Task: estimate the WC result for the Zr₂N(101̄0) surface (P3̄m1) (thickness t = 8.5 Å) (remark: doubtful: it includes the strain energy of another functional's geometry).
Answer: γ_surf 2.43 J/m2

Task: estimate the DFT (PBEsol) result for TaPtSi (P2₁/m).
Answer: cell volume per atom 15.2 A^3/atom

Q: What does r2SCAN+SOC give for the (001) surface of La4YSe5 (I4/m) (6.0 Å film) (remark: doubtful: it includes the strain energy of another functional's geometry)?
A: The γ_surf is 0.49 J/m2.

Task: estimate the hybrid DFT (HSE06) result for Hf substituting for Nb in NbRuCu (I4mm) (1 in 9).
Answer: substitution energy -0.87 eV

Q: What does HISS give for the BaAgCuSb₂(100) surface (P4/nmm) (thickness t = 7.1 Å)?
A: The computed VBM–CBM gap is 0.00 eV.

Q: What does DFT (PBEsol) give for the V₂GaC(112̄0) surface (R3̄m) (thickness t = 4.4 Å)?
A: The vacuum work function is 4.16 eV.

Task: estimate the DFT (r2SCAN) result for As-site S (site 4 of 8) in In₃Ga₂Al₃As₈ (Cm) (1-in-24 replacement).
Answer: a-axis lattice constant 7.168 angstrom, cell parameter along the b axis 4.134 angstrom, lattice parameter c 27.05 angstrom, mean dopant–neighbour distance over the 4 closest atoms 2.522 angstrom and volume change per atom 0.322 %

Task: estimate the HISS result for the (110) surface of RhAg3Zn4 (P4/mmm) (4.3 Å film).
Answer: vacuum work function 4.36 eV

Task: estimate the SG4 result for Hf-site La in Hf₂S (dihafnium sulfide) (P6₃/mmc) (1-in-16 replacement).
Answer: DOS within ~0.4 eV of EF 0.499 states/eV per atom

Q: What does DFT (r2SCAN) give for the In₃Se₂S₂(110) surface (C2/m) (thickness t = 7.4 Å)?
A: The average nearest-neighbor distance ⟨dNN⟩ is 2.588 angstrom, the film thickness measured between the outermost atomic centers is 6.392 angstrom and the shortest nearest-neighbor distance is 2.513 angstrom.

Q: What does HISS give for the Eu₂O₂S(101̄1) surface (P3̄m1) (thickness t = 11.9 Å)?
A: The magnetization M is 2.40 μ_B/atom.

Task: estimate the hybrid DFT (HSE06) result for a neutral Ni interstitial in NiNbGe2 (P4/nmm) (32-atom cell).
Answer: DOS within ~0.4 eV of EF 0.263 states/eV per atom, spin polarization near the Fermi level -21.32 % and maximum site-projected spin moment 0.622 Bohr magnetons